Calculated properties

| compound | space group | functional | bulk modulus [GPa] |
|---|---|---|---|
| CuIn2O4 | Fd-3m | PBEsol | 146 |
| L12 AuPd3 | Pm-3m | PBE | 162 |